DFT results

- Si(100)-2×1 with the dangling bond of every dimer atom saturated by one H, etch step (*Si)2(*SiH)SiH + H(g) → (*Si)2SiH2 + *SiH• (H• breaking the Si-Si dimer bond; biaxially strained by +2%), 1.23 nm² cell: r²SCAN+rVV10 length of the new Si-H bond in the product 1.50 Å